DFT results

With r2SCAN, we obtain for rhombohedral MgCaP2S6 [R3] a density of 2.25 g/cm³, an energy above competing phases of 37 meV/atom and a cohesive energy of 3.87 eV/atom. Calculations on tetragonal Ga3PdSm [I4mm] with PBE (remark: 4f moments left out) yield a net magnetic moment of 0.00 μB per atom. With r²SCAN+U, we obtain for cubic TiMnSr2O6 [Fm-3m] a magnetisation of 0.00 T. Calculations on trigonal NbKSiO5 [P-3m1] with r2SCAN yield a net magnetic moment of 0.00 μB per atom. With HSE06, we obtain for K2PtBr4 [P4/mmm] a calculated least direct gap of 2.79 eV. Calculations on rhombohedral Be2EuLi2Ge2 [R-3m] with r²SCAN+rVV10 yield a bulk modulus of 44 GPa. With r2SCAN, we obtain for cubic Be22W [Fd-3m] a formation energy of -0.04 eV per atom. Calculations on orthorhombic Bi3AuAg2Ba3 [Cmcm] (spin-paired calculation) with r2SCAN yield a density of 8.03 g/cm³, a cohesive energy of 3.30 eV/atom and a states at Fermi level of 0.02 per eV per atom.